According to PBEsol ΔSCF on HSE06 geometries, an O atom (bonded to 2 Si at 1.61 to 1.63 Å with an angle of 150°; 2.5 Å from the defect's centre; 0.2 Å into the amorphous SiO2 from the interface) at interstitial H (charge +1; 1.3 Å into the Si from the interface) in a stack of SiO2 on Si(110) (remark: atoms' shifts narrowly missed their lab check; one small model of the interface) has an EB(O 1s, with defect) − EB(O 1s, same atom without defect) of 0.86 eV, an O 1s binding-energy shift excluding final-state screening, vs. the same atom with no defect of 0.87 eV and a contribution of final-state screening to the oxygen 1s XPS shift compared with the same atom without the defect of -0.01 eV.
At the PBEsol ΔSCF on r2SCAN geometries level, an O atom (bonded to 1 Al at 1.83 Å and 2 Hf at 2.02 to 2.19 Å; bonded to the added Al; 1.9 Å into the monoclinic HfO2(010) from the electrode's outer plane) at Al on Ti's site (in the electrode's outer plane) in a stack of monoclinic HfO2(010) between TiN(001) electrodes with 7.5 more O per nm² (remark: atoms' shifts narrowly missed their lab check; one small model of the interface) shows an EB(O 1s, with defect) − EB(O 1s, same atom without defect) of 0.12 eV, an O 1s binding-energy shift excluding final-state screening, vs. the same atom with no defect of -0.37 eV and a contribution of final-state screening to the oxygen 1s XPS shift compared with the same atom without the defect of 0.49 eV.